DFT results

HSE06 on r2SCAN geometries gives a Zn atom (bonded to 4 O; 3.81 Å from the defect) at an O vacancy (charge 0; the missing O was bonded to 1 In, 1 Ga and 1 Zn; nearest metals In at 1.6 Å, Ga at 1.7 Å, Zn at 2.2 Å, Zn at 3.0 Å and Ga at 3.6 Å) in amorphous InGaZnO$_4$ (remark: such values missed their lab check; a learned potential made the glass) a ⁶⁷Zn NMR quadrupolar coupling parameter C_Q of 19.6 MHz.
RPBE gives hexagonal CaZn$_5$ in P6/mmm (remark: not checked against measurements) a total EPC strength λ of 0.530, a λ$_{tr}$ along the a axis of 0.519, a transport EPC constant λ$_{tr}$ (c axis) of 0.457 and a logarithmically averaged phonon energy ħω_log of 10.7 meV.
r2SCAN-D4//PBE0-D3(BJ) gives the gas-phase reaction GeI2 → GeI + I (remark: spin-orbit coupling is treated only roughly) a DH_298 (bond dissociation enthalpy) of 259.2 kJ/mol.
ωB97M-V//ωB97X-D3(BJ) gives the gas-phase ion-pair formation e⁻ + EtCOOH → CH2C(O)OH⁻ + CH3⁺ + e⁻ (parent molecule: propionic acid) (remark: not checked against measurements) an E$_{th}$ (thermochemical, 0 K) of 11.68 eV.
rev-vdW-DF2 predicts that monolayer puckered GeS (free-standing) containing C_S has a charge state with the lowest formation energy at midgap E$_F$ of 0.00 e.
r2SCAN+rVV10//rev-vdW-DF2 predicts that an adlayer of atomic C on Rh(211) (1.07 nm² cell) (remark: the surface itself rearranges; the slab's lower magnetic state isn't used) has an adlayer formation energy per adsorbate at 5.6/nm², with gaseous CH$_4$ and H$_2$ as reference states of 1.37 eV, an adlayer formation energy per adsorbate at 7.5/nm², with gaseous CH$_4$ and H$_2$ as reference states of 1.46 eV, an adlayer formation energy per adsorbate at 9.4/nm², with gaseous CH$_4$ and H$_2$ as reference states of 1.51 eV, an adlayer formation energy per adsorbate at 11.2/nm², with gaseous CH$_4$ and H$_2$ as reference states of 1.62 eV and an adlayer formation energy per adsorbate at 13.1/nm², with gaseous CH$_4$ and H$_2$ as reference states of 1.83 eV.
HSE06 on r2SCAN geometries gives an In atom (bonded to 6 O at 2.06 to 2.61 Å) in a-InGaZnO (In:Ga:Zn = 2:2:1) (quenched, defect-free, sample ID 6) (remark: such values missed their lab check, which had only other elements; a learned potential made the glass) a C_Q (e²qQ/h) of ¹¹⁵In of 310 MHz.
ωB97M-V//ωB97X-D3(BJ) gives the gas-phase dissociative electron attachment e⁻ + RuH2(PF3)3 → RuH2(PF3)2 + PF3⁻ (remark: not checked against measurements) an E$_{th}$ (thermochemical, 0 K) of 2.09 eV.
RPBE//rev-vdW-DF2 gives the step in which adsorbed CH$_3$C(O)NCH$_2$ and adsorbed O react to give adsorbed CH$_3$C(O)NCH and adsorbed OH on Ru(10$\bar{1}$5) (remark: not checked against measurements) a reaction energy at infinite separation of the adsorbed species of 0.52 eV.
r2SCAN+rVV10 predicts that a C atom (in C6H15HfN2; bonded to 2 H, N and C) of the adsorbed product of the step O-Hf(NEtMe)3* → O-Hf(NEtMe)(NMeCHMe)* + HNEtMe (earlier: Hf(NEtMe)4 binds at O-H and loses NEtMe as HNEtMe) on monoclinic HfO$_2$($\bar{1}$11) hydroxylated to 2.3 bridged and 2.3 terminal OH groups/nm² (coverage 0.76 × 10¹⁴ cm⁻²) (remark: the product may have lower forms) has an interatomic distance between bonded C and H atoms of 1.09 angstrom, an interatomic distance between bonded C and N atoms of 1.49 angstrom, a C–C bond length of 1.53 angstrom and a vertical position with respect to the top non-H surface atom prior to adsorption of 1.2 angstrom.
RPBE//rev-vdW-DF2 predicts that CH$_3$I adsorbed on Si-terminated MnP-type RhSi(011) (axes b < a < c) (remark: the same calculation in rev-vdW-DF2 missed its lab check) has an adsorption energy ΔE$_{ads}$ (exothermic negative) of -0.02 eV and a formation energy relative to CH$_4$(g), HI(g) and H$_2$(g) of 0.71 eV.
r2SCAN+rVV10 gives CH$_3$F on α-quartz SiO$_2$(0001) with 9.7 geminal silanols per nm² (molecular adsorbate, areal density 0.70 nm⁻²) (remark: this method missed its lab check) an adsorbate binding energy E$_b$ (more negative = stronger binding) of -0.32 eV.
ωB97X-D3(BJ) predicts that gaseous SiBr(OMe)3 (name: bromotrimethoxysilane) has a zero-point energy of 3.571 eV.
rev-vdW-DF2 predicts that a bilayer of H-WSTe (Te-W-S from the bottom) on WSe2 in AbA CaC stacking (sites lettered from the bottom, anions in capitals, strained to a common lattice) (remark: not checked against measurements; sensitive to the choice of valence shells) has an E − E(AbA BcB) of -8.09 meV per unit cell and an interlayer distance between facing atomic planes of 3.356 angstrom.
HSE06 on r2SCAN geometries predicts that a Zn atom (bonded to 4 O at 1.83 to 2.21 Å) in a-InGaZnO (In:Ga:Zn = 1:1:2) (quenched, defect-free, sample ID 1) (remark: such values missed their lab check; a learned potential made the glass) has a ⁶⁷Zn NMR quadrupolar coupling parameter C_Q of -36.8 MHz.
DFT (r2SCAN) predicts that Vac$_{\mathrm{Si}}$-mediated Se$_{\mathrm{Si}}$ diffusion in 4H-SiC (path: the lowest for long-range travel within one plane, charge +1) (remark: a rival form or path lies close; the supercell may bias an open shell's anisotropy; not checked against measurements) has an activation energy for migration under hydrostatic strain, volume change -1.5% of 6.188 eV, an activation energy for migration under hydrostatic strain, volume change +1.5% of 5.760 eV, a migration energy at -2% biaxial strain in the (001) plane of 6.587 eV, a migration energy at +2% biaxial strain in the (001) plane of 5.370 eV, an activation energy for migration in the most favorable orientation, uniaxially stressed along [100] to -1% strain of 6.154 eV and an activation energy for migration in the most favorable orientation, uniaxially stressed along [100] to +1% strain of 5.867 eV.